Ta5Fe (P4/mmm) by PBEsol -> polycrystalline shear wave velocity 2.065 km s⁻¹, Debye temperature from elastic wave velocities 272.3 K
ordered GaSb$_{0.5}$P$_{0.5}$ (Pmc2$_{1}$) by PBEsol -> polycrystalline shear wave velocity 2.783 km s⁻¹, Debye temperature from elastic wave velocities 319.0 K
potassium silver gold selenide (K$_{2}$AgAuSe$_{2}$) (C2/m) by r2SCAN -> polycrystalline shear wave velocity 1.311 km s⁻¹, Debye temperature from elastic wave velocities 141.0 K
iron iridium gallium germanide (Fe$_{4}$Ir$_{2}$GaGe) (P$\bar{4}$m2) by r2SCAN -> polycrystalline shear wave velocity 2.186 km s⁻¹, Debye temperature from elastic wave velocities 312.6 K
Au5NiSb (P4/mmm) by HSE06 (remark: doubtful) -> polycrystalline shear wave velocity 1.321 km s⁻¹, Debye temperature from elastic wave velocities 167.8 K
GaBN2 (R3m) by optB88-vdW -> polycrystalline shear wave velocity 4.964 km s⁻¹, Debye temperature from elastic wave velocities 793.2 K
Sc-Ni-Ga compound Sc$_{2}$Ni$_{9}$Ga (P4/mmm) by PBEsol -> polycrystalline shear wave velocity 3.081 km s⁻¹, Debye temperature from elastic wave velocities 450.9 K
Cu2HgPbS3Se (P1), P1 order with 50% unlike pairs by PET-OMAD-S (machine-learned potential) -> polycrystalline shear wave velocity 1.564 km s⁻¹, Debye temperature from elastic wave velocities 186.6 K